DFT results

the reaction MoBr4* + Si* → MoBr3* + SiBr* on Si-terminated hexagonal MoSi2(10-11) / RPBE//rev-vdW-DF2 (remark: the surface itself rearranges; a much lower path may exist; further bonds break past the saddle) / activation barrier from the separately adsorbed reactants 1.29 eV
the reaction Ru(cymene)(tmm)* + O* → Ru(cyclo[C(CH(CH3)2)CHCHC(CH2)CHCH])(tmm)* + OH* on Ru(0001) precovered with 7.5 O per nm², 1.59 nm² cell, cymene: p-cymene, tmm: trimethylenemethane / RPBE//rev-vdW-DF2 / activation barrier from the separately adsorbed reactants 1.65 eV